Calculated properties

At the PBEsol on HSE06 geometries level, a regular C-C bond with added 2 F (charge -2; 0.2 Å into the amorphous SiO2 from the interface at the Si face (0001) of 4H-SiC; nearest its centre are H at 0.6 Å, C at 1.2 Å and F at 1.4 Å) in a stack of SiO₂/4H-SiC (polar faces, model 4) (remark: atoms' shifts narrowly missed their lab check; one small model of the interface; the passivant doesn't stay bonded at the defect) shows a defect-induced ΔEB(Si 2p) (initial state, one atom 3.7 Å from the defect center, 3rd highest of 3 distinct values there) of -1.33 eV, a defect-induced Si 2p XPS binding energy shift in the initial-state approximation for an atom located 3.7 Å from the center of the defect, ranked 2nd of the 3 types there in descending order of value of -1.07 eV, a change in Si 2p binding energy on introducing the defect (initial-state model, single-atom value, highest among 3 kinds of site 3.7 Å from the defect centre) of -0.78 eV, an initial-state contribution to the defect-induced O 1s binding-energy shift of an atom 3.7 Å from the defect's center of -0.92 eV, an initial-state contribution to the defect-induced O 1s binding-energy shift of an atom 3.9 Å from the defect's center of -0.99 eV and an initial-state contribution to the defect-induced Si 2p binding-energy shift of an atom 4.0 Å from the defect's center of -0.92 eV.

According to PBEsol on HSE06 geometries, an O vacancy (charge +1; spin moment 1 μB; 4.7 Å into the amorphous Si4O5N2 from the interface; nearest its centre are H at 0.8 Å, Si at 1.9 Å and N at 2.5 Å) in a stack of Si4O5N2 on Si(001) (remark: atoms' shifts narrowly missed their lab check; one small model of the interface; atoms move off their sites; a bond of the stack has broken) has an initial-state contribution to the defect-induced Si 2p binding-energy shift of an atom 1.9 Å from the defect's center of -0.68 eV, an initial-state contribution to the defect-induced N 1s binding-energy shift of an atom 2.5 Å from the defect's center of 0.22 eV, an initial-state contribution to the defect-induced O 1s binding-energy shift of an atom 2.6 Å from the defect's center of 1.19 eV, an initial-state contribution to the defect-induced Si 2p binding-energy shift of an atom 2.8 Å from the defect's center of 0.93 eV, an initial-state contribution to the defect-induced N 1s binding-energy shift of an atom 2.9 Å from the defect's center of 1.00 eV and an initial-state contribution to the defect-induced O 1s binding-energy shift of an atom 3.0 Å from the defect's center of 0.14 eV.

At the PBEsol on HSE06 geometries level, a Si dangling bond (backed by three Si) (charge 0; spin moment 1 μB; 0.8 Å into the Si0.75Ge0.25 from the interface; nearest its centre are Si at 0.0 Å, Si at 2.3 Å and Si at 2.3 Å) in a stack of SiO₂/Si₀.₇₅Ge₀.₂₅(001) strained to Si (remark: atoms' shifts narrowly missed their lab check; one small model of the interface; the alloy is an ordered stand-in) shows an initial-state contribution to the defect-induced Si 2p binding-energy shift of an atom 0.0 Å from the defect's center of 0.24 eV, a defect-induced initial-state Si 2p binding-energy shift averaged over 2 atoms 2.3 Å from the defect center of 0.03 eV, an initial-state contribution to the defect-induced Si 2p binding-energy shift of an atom 2.4 Å from the defect's center of 0.07 eV, an initial-state contribution to the defect-induced O 1s binding-energy shift of an atom 3.3 Å from the defect's center of 0.01 eV, an initial-state contribution to the defect-induced O 1s binding-energy shift of an atom 3.4 Å from the defect's center of 0.00 eV and a defect-induced initial-state Si 2p binding-energy shift averaged over 2 atoms 3.4 Å from the defect center of 0.03 eV.